compound & space group & system & functional & remark & impurity–vacancy binding energy (positive if attractive) [eV] \\
\hline
niobium disilicide & P6$_{2}$22 & Cd diffusion via vacancies, on the Si sublattice, in a pair with one Si vacancy & optB86b-vdW on r²SCAN geometries & not checked against measurements & 0.20 \\
palladium silicide & P$\bar{6}$2m & Re diffusion via vacancies, on the Pd sublattice, in a pair with one Pd vacancy & RPBE on r²SCAN geometries & not checked against measurements & 0.20 \\
iridium monosilicide & Pnma & Mo diffusion via vacancies, at an Ir lattice site with a paired Ir vacancy, cell axes ordered b < a < c & PBEsol on r²SCAN geometries & not checked against measurements & 0.16 \\
titanium nitride & Fm$\bar{3}$m & Be diffusion via vacancies, on the N sublattice, in a pair with one N vacancy & RPBE on r²SCAN geometries & not checked against measurements & 0.05 \\
Ta$_{2}$AlC & P6$_{3}$/mmc & Au diffusion via vacancies, on the Al sublattice, in a pair with one Al vacancy & PBEsol on r²SCAN geometries & not checked against measurements & -0.09 \\